## 3C-SiC (space group F-43m), Li on Si's site, neutral, 3 unpaired electrons
PBEsol (partly with r2SCAN force constants) + T-matrix and Boltzmann transport results
remark: the same calculation in r2SCAN missed its lab check; leaves out scattering by the defect's spin or reorientation; may not be converged in the phonon mesh; the change in the bonds probably reaches beyond the atoms calculated; from a small supercell, whose images affect the defect strongly
defect concentration for a 10% reduction in lattice thermal conductivity at 300 K: 4.6e+18 cm^-3
defect concentration for a 50% reduction in lattice thermal conductivity at 300 K: 7e+19 cm^-3